[PBE] tetragonal TaSiAs (100) (P4/nmm, No. 129), 8.8 Å thick film: work function Φ = 4.57 eV
[LDA] Mo3SeS5 (Cm), sheet, 1 layer: enthalpy of formation = -0.98 eV atom⁻¹
[PBEsol] ZrFe6Si3Ge3 (P3m1) (remark: not the ground state): DOS near EF (about ±0.4 eV) = 0.916 states/eV per atom, spin polarization near EF = -41.89 %, maximum local spin moment = 1.314 μ_B, enthalpy of mixing ΔH_mix from the P6/mmm end members ZrFe₆Ge₆ and ZrFe₆Si₆ = 12.09 meV atom⁻¹
[HSE06@PBE] trigonal Zn₂Cl₃Br (P3m1, No. 156): theoretical band gap = 4.43 eV
[PET-OMAD-S (machine-learned potential)] monoclinic TaVH (Cm, No. 8): V/N = 11.0 Å3/atom
[PBEsol] tetragonal PtNi₃Al₄ (110) (P4/mmm, No. 123), 8.2 Å thick film: E_surf = 1.62 J/m^2
[PBE] rhombohedral InAuSb₂ (R3m, No. 160), Mg-for-In substitution (Mg_In), 1/7 substitution: a = 4.585 Å, lattice constant c = 21.69 Å, ⟨dNN⟩ (dopant site, 4-fold coordination) = 2.834 Å, relative change in volume per atom = -0.509 %
[PBEsol] hexagonal AuCu (P6̄m2, No. 187): DOS near EF (about ±0.2 eV) = 0.309 states/eV per atom, mean magnitude of the group velocity on the Fermi surface = 11.02 10⁵ m/s
[r²SCAN+SOC] rhombohedral Mg₂Zn₂Te₃Se (R3m, No. 160) (remark: doubtful: it includes the strain energy of another functional's geometry): enthalpy of mixing ΔH_mix from the R3m end members MgZnSe₂ and MgZnTe₂ = 46.55 meV atom⁻¹
[rVV10] hexagonal boron arsenide (BAs) (P6₃/mmc, No. 194), sheet, number of layers: 2: E_vac − E_CBM = 4.67 eV
[LDA] GaAlO3 (R32), Zn substituting for Ga, 1 in 8 (remark: doubtful: a missing or small moment may come from starting with too little spin, or none): total spin magnetic moment of the cell = 0.000 μ_B, maximum local spin moment = 0.000 μ_B
[r2SCAN] rhombohedral CoPt (112̄0) (R3̄m, No. 166), 9.3 Å thick film: magnetic moment = 1.15 Bohr magnetons per atom